Calculated properties

formula; system; method; remark; quadrupole coupling C_Q of ¹⁷O [MHz]
amorphous InGaZnO4 of low density (4.75 g/cm³); "O atom (bonded to 2 In, 1 Ga and 1 Zn; 3.90 Å from the defect) at interstitial H (charge -1; as H on metal; nearest metals In at 1.8 Å, Ga at 2.8 Å, In at 3.1 Å, In at 3.1 Å and Zn at 3.2 Å)"; HSE06 on r2SCAN geometries; "such values missed their lab check; a learned potential made the glass; usually not the lowest form at this charge"; -2.46